BiZn4Sb7 (space group P2_1, #4) / r²SCAN+rVV10 / mass density 5.88 g/cm3 / energy relative to competing phases 29 meV atom⁻¹ / atomisation energy per atom 2.43 eV per atom
Ga2HgSi6Se2 (space group R-3m, #166) / r²SCAN+rVV10 / mass density 4.36 g/cm3 / energy relative to competing phases 28 meV atom⁻¹ / atomisation energy per atom 3.95 eV per atom
Pb2SrO (space group I4/mmm, #139) / r²SCAN+rVV10 / mass density 8.96 g/cm3 / energy relative to competing phases 54 meV atom⁻¹ / atomisation energy per atom 4.22 eV per atom / D(E_F) 0.26 per eV per atom
half-Heusler RuZrTe / DFT (r2SCAN) / mass density 8.53 g/cm3 / energy relative to competing phases -53 meV atom⁻¹ / atomisation energy per atom 5.58 eV per atom
CdBe3Se4 (space group P-43m) / DFT (r2SCAN) / mass density 4.75 g/cm3 / atomisation energy per atom 3.63 eV per atom
ilmenite-type LiNbO3 (space group R-3) / DFT (r2SCAN) / mass density 4.41 g/cm3 / energy relative to competing phases 31 meV atom⁻¹ / atomisation energy per atom 6.07 eV per atom; vs measured: LiNbO3 (trigonal 3m, R3c): density 4.64 g/cm³ (single crystal)
Pb4CaSe5 (space group P4/nmm, #129) / r²SCAN+rVV10 / mass density 7.39 g/cm3 / energy relative to competing phases 9 meV atom⁻¹ / atomisation energy per atom 3.81 eV per atom
MoZr4 (space group C2/m, #12) / DFT (r2SCAN) / mass density 7.15 g/cm3 / energy relative to competing phases 102 meV atom⁻¹ / atomisation energy per atom 5.62 eV per atom / D(E_F) 0.97 per eV per atom
LaInSb2 (space group Pnma) / DFT (r2SCAN) / mass density 6.92 g/cm3 / energy relative to competing phases 61 meV atom⁻¹ / atomisation energy per atom 3.69 eV per atom / D(E_F) 0.25 per eV per atom
MoEr2O6 (space group P2/c, #13) / DFT (r2SCAN) / mass density 8.08 g/cm3
Li2ScAg11B4 (space group P-3m1) / DFT (r2SCAN) / mass density 8.02 g/cm3 / energy relative to competing phases 58 meV atom⁻¹ / atomisation energy per atom 3.70 eV per atom / D(E_F) 0.27 per eV per atom
InSb-I / DFT (r2SCAN) / mass density 5.58 g/cm3 / energy relative to competing phases -233 meV atom⁻¹ / atomisation energy per atom 2.72 eV per atom; vs measured: density 5.78 g/cm³ (cubic), cohesive energy 523 kJ/mol (enthalpy of atomization)
Ni3DyNdP3O (space group P4/nmm, #129) / revTPSS / mass density 7.54 g/cm3 / D(E_F) 0.46 per eV per atom
Ti4O5F (space group C2, #5) / DFT (r2SCAN) / mass density 4.57 g/cm3 / energy relative to competing phases 62 meV atom⁻¹ / atomisation energy per atom 6.48 eV per atom
Ru2ScGe2 (space group I4/mmm, #139) / DFT (r2SCAN) / mass density 7.74 g/cm3 / energy relative to competing phases 75 meV atom⁻¹ / atomisation energy per atom 5.42 eV per atom / D(E_F) 0.51 per eV per atom
Cs3Bi2V2O8(AsO4) (space group C2/c) / DFT (PBEsol) / mass density 5.62 g/cm3 / energy relative to competing phases 3 meV atom⁻¹
Li2CoFeO4 (space group R-3m) / r²SCAN+U / mass density 4.69 g/cm3 / energy relative to competing phases 29 meV atom⁻¹
AuAgGeSe3 (space group Cc, #9) / DFT (r2SCAN) / mass density 6.60 g/cm3 / energy relative to competing phases 4 meV atom⁻¹ / atomisation energy per atom 3.18 eV per atom
cubic GaSb / r²SCAN+rVV10 / mass density 5.58 g/cm3 / energy relative to competing phases -204 meV atom⁻¹ / atomisation energy per atom 3.11 eV per atom; vs measured: density 5.614 g/cm³ (zincblende), cohesive energy 134 kcal/mol, or 2.91 eV per atom
Zr2CoCuGe2 (space group I-42d) / DFT (r2SCAN) / mass density 7.33 g/cm3 / energy relative to competing phases 45 meV atom⁻¹ / atomisation energy per atom 5.24 eV per atom
NbSe (space group R-3m, #166) / DFT (r2SCAN) / mass density 7.20 g/cm3 / energy relative to competing phases 541 meV atom⁻¹ / atomisation energy per atom 4.84 eV per atom
Ta3SeS8 (space group P21/m) / vdW-DF-cx / mass density 6.72 g/cm3 / D(E_F) 0.236 per eV per atom
ZnLa2SiO6 (space group P-1, #2) / DFT (PBEsol) / mass density 5.56 g/cm3 / energy relative to competing phases 59 meV atom⁻¹
SnScSe3 (space group P-31m, #162) / r²SCAN+rVV10 / mass density 4.92 g/cm3 / energy relative to competing phases 144 meV atom⁻¹ / atomisation energy per atom 4.23 eV per atom
KPo4Te3 (space group R-3m, #166) / r²SCAN+rVV10 / mass density 7.20 g/cm3 / energy relative to competing phases 113 meV atom⁻¹ / atomisation energy per atom 2.43 eV per atom / D(E_F) 0.85 per eV per atom
Co4FeTiGe2 (space group I4_1/amd, #141) / DFT (r2SCAN) / mass density 8.44 g/cm3 / energy relative to competing phases 20 meV atom⁻¹ / atomisation energy per atom 4.84 eV per atom / D(E_F) 0.30 per eV per atom
AgYGe2Te4 (space group R3m, #160) / DFT (r2SCAN) / mass density 5.88 g/cm3 / atomisation energy per atom 3.51 eV per atom
Sc3SiSe2 (space group P-3m1, #164) / DFT (r2SCAN) / mass density 4.30 g/cm3 / energy relative to competing phases 48 meV atom⁻¹ / atomisation energy per atom 5.13 eV per atom / D(E_F) 0.35 per eV per atom
DyGaSn (space group Cmcm) / DFT (r2SCAN) / mass density 8.12 g/cm3 / energy relative to competing phases 158 meV atom⁻¹ / D(E_F) 0.51 per eV per atom
In7GeO12 (space group R-3, #148) / DFT (r2SCAN) / mass density 6.91 g/cm3 / energy relative to competing phases 50 meV atom⁻¹ / atomisation energy per atom 4.51 eV per atom / D(E_F) 0.05 per eV per atom
Ta2TiCoO8 (space group Cmmm, #65) / r²SCAN+U / mass density 7.38 g/cm3 / energy relative to competing phases 34 meV atom⁻¹
LaAsO (space group I4_1/amd, #141) / DFT (r2SCAN) / mass density 6.27 g/cm3 / energy relative to competing phases 5 meV atom⁻¹ / atomisation energy per atom 5.74 eV per atom / D(E_F) 0.15 per eV per atom